{"formula": "LuIr₃B₂", "sg": "P6/mmm, #191", "case": "Lu-site Sc, substituted fraction x = 1/6", "xc": "DFT (r2SCAN)", "electronic DOS in a window of about ±0.4 eV centered on the Fermi energy [states/eV per atom]": 0.304}
{"formula": "LaRu₂SiAs", "sg": "I4mm, #107", "case": "neutral Ru vacancy defect, 25 atoms/cell", "xc": "hybrid DFT (HSE06)", "electronic DOS in a window of about ±0.4 eV centered on the Fermi energy [states/eV per atom]": 0.361}
{"formula": "In9Ga2Sn", "sg": "Pmmm", "xc": "r2SCAN+SOC", "electronic DOS in a window of about ±0.4 eV centered on the Fermi energy [states/eV per atom]": 0.431}
{"formula": "sudovikovite (PtSe₂)", "case": "Pt-site Bi, substituted fraction x = 1/9", "xc": "HSE06+D3(BJ)", "remark": "doubtful: it relaxed to a cell whose proportions differ from the given one's by over 8%", "electronic DOS in a window of about ±0.4 eV centered on the Fermi energy [states/eV per atom]": 0.207}